First-principles data

At the PBEsol on rescaled r2SCAN geometries level, an Ar interstitial defect (Ar_i) in aluminium in Fm-3m (Ar on the Al site with that Al pushed off-site, p(Ar) = 1 bar, provided no compound forms) (remark: not checked against measurements; the small cell strains the interstitial, raising its energy) shows a log₁₀ solubility of Ar (Ar/host atomic ratio) at 100 °C of -104.0, a log₁₀ solubility of Ar (Ar/host atomic ratio) at 400 °C of -60.1 and a log₁₀ solubility of Ar (Ar/host atomic ratio) at 800 °C of -39.7.